Calculated properties

| crystal | symmetry | system | theory | remark | result |
|---|---|---|---|---|---|
| MnAu2Ga | Fm-3m | - | rSCAN | - | density of states within about 0.2 eV of the Fermi level 0.369 states/eV per atom; mean Fermi velocity 9.153 10⁵ m/s; spin polarisation near the Fermi level -23.26 %; largest spin moment on one atom 4.025 μB |
| Ti₂VAu | Ama2 | - | TPSS | doubtful: it includes the strain energy of another functional's geometry | energy relative to the P42/mmc structure -11.57 meV/atom |
| zinc dihydride | Pbcn | - | HSE06 hybrid DFT | - | calculated band gap 2.15 eV |
| SbSO | I4/mmm | on the lattice of SbSeO | HSE06 hybrid DFT | - | calculated band gap 0.85 eV |
| TaTiVSnS₈ | P2/m | - | PBEsol+DMFT | - | largest lasting moment of a d shell in the paramagnet 1.748 μB; largest instantaneous moment of a d shell 2.291 μB; mass enhancement of the quasiparticles 3.141 |
| NbMnRhAl | F4̄3m | - | OFR2 | - | formation energy -0.53 eV per atom |
| Ag₂TlFeS₄ | I4̄ | on the lattice of Ag2TlInS4 | r2SCAN meta-GGA | - | density of states within about 0.2 eV of the Fermi level 0.129 states/eV per atom; spin polarisation near the Fermi level 21.66 %; largest spin moment on one atom 3.714 μB |
| Ag₃AuO₆ | P1 | - | DFT (PBEsol) | - | bulk modulus 91 GPa |